First-principles data

bare W(110) slab, reaction [C3H4F3S]* + Hf(NMe2)4 → NMe2* + [C3H4F3S]Hf(NMe2)3 (Hf(NMe2)4 = tetrakis(dimethylamido)hafnium) at a full inhibitor layer of CF3C2H4SH (bound by CF3C2H4SH → C3H4SF3* + ½ H2; 6.1 per nm²), less one molecule per cell,, A = 1.48 nm², P = 10 Pa / transition-state theory on optB88-vdW//r2SCAN+rVV10 (remark: not checked against measurements; an inhibitor lifts off the surface, over an unknown barrier; from a constrained structure, not a true saddle; the reference layer relaxed to a lower form; with estimated vibrations) / log10 of the rate constant of the reaction from the adsorbed state in s⁻¹ (250 °C): -57.5
non-crystalline HfO₂ with 6.7 surface OH groups per square nanometer, reaction O-H* + HfCpCl3 → O-Hf(C5H5)Cl2* + HCl (HfCpCl3 = trichloro(cyclopentadienyl)hafnium) at a full inhibitor layer of acetic acid (bound by AcOH + OH* → C2H3O2* + H2O; 6.7 per nm²), less one molecule per cell,, A = 1.19 nm², P = 10 Pa / transition-state theory on HSE06-D3(BJ)//r2SCAN+rVV10 (remark: not checked against measurements; a surface atom is drawn up, over an unknown barrier; from a constrained structure, not a true saddle; one patch of a glass that a learned potential made; with estimated vibrations) / log10 of the net rate per site in s⁻¹, ignoring competing reactions (150 °C): -18.3 / log10 of the net rate per site in s⁻¹, ignoring competing reactions (250 °C): -14.5 / log10 of the net rate per site in s⁻¹, ignoring competing reactions (350 °C): -12.6
bare Ru(0001), reaction [C5H14NSi]* + Ru(acac)3 → acac* + [C5H14NSi]Ru(acac)2* (Ru(acac)3 = tris(acetylacetonato)ruthenium) at a full inhibitor layer of (dimethylamino)trimethylsilane (bound by SiMe3(NMe2) → SiC5H14N* + ½ H2; 1.9 per nm²), 1.57 nm² cell / optB88-vdW//r2SCAN+rVV10 (remark: not checked against measurements; from a constrained structure, not a true saddle) / transition-state energy (relative to the separated reactants): 2.66 eV / activation barrier (from the adsorbed state): 3.87 eV
bare Mo(110) slab, MoO2Cl2 adsorbed on a full inhibitor layer of CF3C2H4SH (bound by CF3C2H4SH → C3H4SF3* + ½ H2; 5.9 per nm²), less one molecule per cell,, A = 1.54 nm², P = 10 Pa / transition-state theory on optB88-vdW//r2SCAN+rVV10 (remark: not checked against measurements; it binds more strongly between the inhibitors; the reference layer relaxed to a lower form; with estimated vibrations) / log10 of the equilibrium fractional coverage by the intact molecule, ignoring reactions (400 °C): -9.5
TiN(100) (clean surface), reaction [C4H10O3P]* + Mo(CO)6 → [C4H10O3P]Mo(CO)5* + CO at a full inhibitor layer of butylphosphonic acid (bound by BuPO3H2 → PC4H10O3* + ½ H2; 5.6 per nm²), less one molecule per cell,, A = 1.78 nm², P = 10 Pa / transition-state theory on optB88-vdW//r2SCAN+rVV10 (remark: not checked against measurements; from a constrained structure, not a true saddle; its electronic state is in doubt; with estimated vibrations) / Arrhenius activation energy of the reaction from the adsorbed state (250 °C): 3.85 eV / log10 of the rate constant of the reaction from the adsorbed state in s⁻¹ (250 °C): -26.5
non-crystalline Al₂O₃ with 7.2 surface OH groups per square nanometer, reaction O-H* + MoO2(acac)2 → O-MoO2(acac)* + Hacac (MoO2(acac)2 = bis(acetylacetonato)dioxomolybdenum) at a full inhibitor layer of acetylacetone (enol) (bound by Hacac + OH* → C5H7O2* + H2O; 3.6 per nm²), less one molecule per cell,, A = 1.11 nm², P = 10 Pa / transition-state theory on HSE06-D3(BJ)//r2SCAN+rVV10 (remark: not checked against measurements; from a constrained structure, not a true saddle; one patch of a glass that a learned potential made; the inhibitors move aside, over an unknown barrier; the slab has a lower form; the top may be a constrained point on the way into the layer; with estimated vibrations) / log10 of the reverse rate constant in s⁻¹ (250 °C): 5.7 / log10 of the reaction probability per collision (250 °C): -10.0
amorphous SiO2 with 4.1 OH per nm², reaction Co(CO)3(NO) → Co(CO)2(NO)* + CO, 1.45 nm² cell / r2SCAN+rVV10 (remark: this method missed its lab check on barriers; one patch of a glass that a learned potential made; the slab has a lower form) / activation barrier (from the adsorbed state): 1.59 eV / transition-state energy (relative to the separated reactants): 0.89 eV
bare Cu(111) slab, bis(2,4-dimethylpentadienyl)ruthenium adsorbed on a full inhibitor layer of butanethiol (bound by BuSH → C4H9S* + ½ H2; 6.1 per nm²), less one molecule per cell,, A = 1.48 nm², P = 10 Pa / transition-state theory on r2SCAN+rVV10 (remark: not checked against measurements; with estimated vibrations) / log10 of the equilibrium fractional coverage by the intact molecule, ignoring reactions (250 °C): -9.9